DFT results

When a Ga atom (bonded to 4 O at 1.81 to 1.90 Å) (the higher in coupling of 2 such) in a-InGaZnO4 at a low density of 5.24 g/cm³ (defect-free, melt-quenched sample 4) is calculated with LAK on r2SCAN geometries (remark: such values missed their lab check; a learned potential made the glass; the sign means little, as η is near 1), the ⁷¹Ga quadrupole coupling constant (C_Q) is 18.4 MHz.
When a Ga atom (bonded to 4 O at 1.85 to 1.93 Å) in amorphous Ga2O3 (defect-free, melt-quenched sample 3) is calculated with HSE06 on r2SCAN geometries (remark: such values missed their lab check; a learned potential made the glass), the ⁷¹Ga quadrupole coupling constant (C_Q) is 25.4 MHz.
When a Ga atom (bonded to 4 O at 1.82 to 1.87 Å) (the higher in coupling of 2 such) in In-Ga-Zn oxide (amorphous, 1:2:1 metal atomic ratio) (defect-free, melt-quenched sample 4) is calculated with r2SCAN with semicore states (remark: such values missed their lab check; a learned potential made the glass), the ⁷¹Ga quadrupole coupling constant (C_Q) is 13.1 MHz.